Formula, Symmetry, System, Method, Remark, Result
polar orthorhombic HfO2, Pca2_1, "pair made of a vacancy on the O sublattice and a Si atom occupying a Hf lattice site, energetically preferred configuration in each charge state", DD-r2SCAN, not checked against measurements, "relaxation volume (charge +2, Fermi level at the valence band top) -2.8 Å³; relaxation volume (charge +2, Fermi level at the conduction band bottom) 0.8 Å³; slope of the formation energy with tensile biaxial strain in the (001) plane (charge +2, Fermi level at the valence band top) 64 meV/%; slope of the formation energy with tensile strain under uniaxial stress along [100] (charge +2, Fermi level at the valence band top) -29 meV/%"
wurtzite GaN, P6_3mc, "pair made of a vacancy on the N sublattice and a F atom occupying a N lattice site, in the lowest-energy configuration along its migration path", r²SCAN, the pair may not be bound; a rival form or path lies close; not checked against measurements, "relaxation volume (charge +3, Fermi level at the valence band top) 7.5 Å³; relaxation volume (charge +3, Fermi level at the conduction band bottom) 24.6 Å³"
zinc-blende Si0.5Ge0.5, -, "pair made of H at an interstitial site and H at an interstitial site, ordered alloy, ground-state structure in each charge state", HSE, not checked against measurements, "relaxation volume (charge 0) 5.1 Å³; slope of the formation energy with tensile biaxial strain in the (001) plane (charge 0, minimum over orientations) -38 meV/%; slope of the formation energy with tensile biaxial strain in the (001) plane (charge 0, maximum over orientations) -33 meV/%; slope of the formation energy with tensile strain under uniaxial stress along [110] (charge 0, minimum over orientations) -18 meV/%; slope of the formation energy with tensile strain under uniaxial stress along [110] (charge 0, maximum over orientations) -16 meV/%"
wurtzite AlN, P6_3mc, "As atom occupying a N lattice site, energetically preferred configuration in each charge state", DD-r2SCAN, not checked against measurements, relaxation volume (charge 0) 17.6 Å³; slope of the formation energy with tensile biaxial strain in the (001) plane (charge 0) -364 meV/%; slope of the formation energy with tensile strain under uniaxial stress along [100] (charge 0) -130 meV/%
C, Fd-3m, "N on C's site next to a vacancy of C, in its lowest form at each charge", HSEsol, -, "relaxation volume (charge -1, Fermi level at the valence band top) -0.2 Å³; relaxation volume (charge -1, Fermi level at the conduction band bottom) -1.0 Å³; slope of the formation energy with tensile biaxial strain in the (001) plane (charge -1, Fermi level at the valence band top) 8 meV/%; slope of the formation energy with tensile strain under uniaxial stress along [110] (charge -1, Fermi level at the valence band top, minimum over orientations) -39 meV/%; slope of the formation energy with tensile strain under uniaxial stress along [110] (charge -1, Fermi level at the valence band top, maximum over orientations) 47 meV/%"
beta-Si3N4, P63/m, "interstitial Ar, in the lowest form on its migration path", r²SCAN, not checked against measurements, relaxation volume (charge 0) 5.4 Å³
Al, Fm-3m, "Al vacancy, in the lowest-energy configuration along its migration path", GGA-PBEsol, this method missed its lab check, relaxation volume -4.9 Å³
diamond cubic Si, Fd-3m, "B on Si's site next to interstitial Ni, in its lowest form at each charge", HSEsol, -, "relaxation volume (charge 0) -12.7 Å³; slope of the formation energy with tensile biaxial strain in the (001) plane (charge 0, minimum over orientations) 70 meV/%; slope of the formation energy with tensile biaxial strain in the (001) plane (charge 0, maximum over orientations) 113 meV/%; slope of the formation energy with tensile strain under uniaxial stress along [110] (charge 0, minimum over orientations) 23 meV/%; slope of the formation energy with tensile strain under uniaxial stress along [110] (charge 0, maximum over orientations) 59 meV/%"
WC-type TaN, -, Cu atom occupying a Ta lattice site, RPBE, not checked against measurements, relaxation volume -1.2 Å³; slope of the formation energy with tensile biaxial strain in the (001) plane -59 meV/%; slope of the formation energy with tensile strain under uniaxial stress along [100] -21 meV/%
corundum (Al2O3), -, "Rh atom occupying an Al lattice site, energetically preferred configuration in each charge state", DD-r2SCAN, not checked against measurements, "relaxation volume (charge -1, Fermi level at the valence band top) 9.5 Å³; relaxation volume (charge -1, Fermi level at the conduction band bottom) 1.4 Å³"
Ir, Fm-3m, "Cl migration by the interstitial mechanism, at the highest saddle for diffusion in three dimensions, Cl next to 7 Ir", r²SCAN, "rough, from a coarse k-mesh", relaxation volume 23.4 Å³
NiSi, Pnma, Nb on Ni's site, r²SCAN, -, relaxation volume (192-site supercell) 11.5 Å³; distance from the defect atom to the nearest Si atom 2.42 Å; displacement of the Nb defect atom from the center of its site 0.25 Å; Bader charge of the Nb defect atom 0.86 e